First-principles data

PbBi (space group C2/m, No. 12); RPBE; density of states within about 0.2 eV of the Fermi level: 0.550 states/eV per atom
RbMg3MnF9 (space group P-6c2, No. 188); PBE+U; magnetic moment: 0.36 μB per atom